Simulation summary

Calculations on a C atom (in C12H34HfN4; bonded to 3 H and N; C-N 1.48 Å; one of 3 alike) of reacted Hf(NEtMe)4 (turned into C12H34HfN4 (with H2 from the slab, on O)) on low-cristobalite SiO2 (101) facet terminated by single silanols at 4.9/nm² (adsorbate coverage of 0.61 per nm²) with r2SCAN+rVV10 (remark: other products may be lower) yield a bond length d(C-H) of 1.09 Å and a vertical distance above the highest heavy atom of the adsorbate-free surface of 1.7 Å.
Calculations on a C atom (bonded to 3 H and C; one of 2 alike) of intact adsorbed SiMe3(NEt2) on bare (110)-oriented molybdenum surface (adsorbate coverage of 0.89 per nm²) with r2SCAN+rVV10 yield a bond length d(C-H) of 1.09 Å, an interatomic distance between bonded C atoms of 1.52 Å and a vertical distance above the highest heavy atom of the adsorbate-free surface of 4.1 Å.
With r2SCAN+rVV10, we obtain for a C atom (in C7H6O; bonded to H and 2 C; one of 5 alike) of reacted benzaldehyde (inserted into a surface Si-Si bond) on Si(100)-(2×1):Cl with Cl–Si–Si–Cl dimers (adsorbate coverage of 0.85 per nm²) (remark: other products may be lower) a bond length d(C-H) of 1.08 Å, an interatomic distance between bonded C atoms of 1.39 Å and a vertical distance above the highest heavy atom of the adsorbate-free surface of 2.8 Å.
With r2SCAN+rVV10, we obtain for a C atom (in C6H15HfN2; bonded to 2 H, N and C) of the adsorbed product of the step O-Hf(NEtMe)3* → O-Hf(NEtMe)(NMeCHMe)* + HNEtMe (earlier: Hf(NEtMe)4 binds at O-H and loses NEtMe as HNEtMe) on hydroxylated monoclinic HfO2 (-111) facet with 2.3 terminal OH and 2.3 μ-OH groups per nm² (adsorbate coverage of 0.76 per nm²) (remark: the product may have lower forms) a bond length d(C-H) of 1.09 Å, a bond length d(C-N) of 1.49 Å, an interatomic distance between bonded C atoms of 1.53 Å and a vertical distance above the highest heavy atom of the adsorbate-free surface of 1.2 Å.
With r2SCAN+rVV10, we obtain for a C atom (bonded to 3 H and N) of intact adsorbed MeNH2 on bare NiAl(110) (coverage 1.08 per nm²) a bond length d(C-H) of 1.09 Å, a bond length d(C-N) of 1.48 Å and a vertical distance above the highest heavy atom of the adsorbate-free surface of 3.1 Å.
With r2SCAN+rVV10, we obtain for a C atom (in C2H6In; bonded to 3 H and In; one of 2 alike) of reacted InMe3 (split into C2H6In (on F) and CH3 (on Al)) on amorphous Al2O3 surface at a coverage of 7.2 F atoms per nm² (adsorbate coverage of 0.90 per nm²) (remark: one small patch, and a learned potential made the glass; the surface is metastable, as it has a lower form; other products may be lower) a bond length d(C-H) of 1.09 Å, a bond length d(C-In) of 2.12 Å and a vertical distance above the highest heavy atom of the adsorbate-free surface of 3.0 Å.
Calculations on a C atom (in C8H10O2Ru; bonded to 3 H and C; one of 2 alike) of the adsorbed product of the step Ru(dmbd)(CO)3 → Ru(dmbd)(CO)2* + CO* (dmbd = 2,3-dimethylbutadiene) on bare (0001)-oriented ruthenium surface (adsorbate coverage of 0.99 per nm²) with r2SCAN+rVV10 (remark: the product may have lower forms) yield a bond length d(C-H) of 1.09 Å, an interatomic distance between bonded C atoms of 1.50 Å and a vertical distance above the highest heavy atom of the adsorbate-free surface of 4.8 Å.
With r2SCAN+rVV10, we obtain for a C atom (bonded to H and 2 C) of intact adsorbed aniline on bare RuAl(110) (coverage 1.00 per nm²) a bond length d(C-H) of 1.10 Å, a min. C-C bond distance of 1.38 Å, an upper end of the C–C bond-length range of 1.46 Å and a vertical distance above the highest heavy atom of the adsorbate-free surface of 2.1 Å.
Calculations on a C atom (in CH3Cl2Si; bonded to 3 H and Si) of reacted SiMeCl3 (split into CH3Cl2Si (on Ir and O) and Cl (on Ir)) on 0.25 ML O(fcc)/Ir(111)-(2×2) (adsorbate coverage of 0.98 per nm²) with r2SCAN+rVV10 (remark: other products may be lower) yield a bond length d(C-H) of 1.09 Å, a bond length d(C-Si) of 1.84 Å and a vertical distance above the highest heavy atom of the adsorbate-free surface of 2.6 Å.